Compound, Case, Functional, Remark, Quadrupole coupling C_Q of ⁷¹Ga [MHz]
amorphous indium gallium oxide with an atomic In:Ga ratio of 1:5, "Ga atom (bonded to 5 O at 1.87 to 2.18 Å), pristine, quenched model 4", LAK on r²SCAN geometries, such values missed their lab check; a learned potential made the glass, -18.5